Calculated properties

DFT (r2SCAN) gives K₆BaTh₆F₃₀ (space group R3̄, no. 148) a density of 5.52 g cm⁻³, an E_hull (compound itself excluded from the hull) of 8 meV per atom and an atomisation energy per atom of 5.63 eV/atom.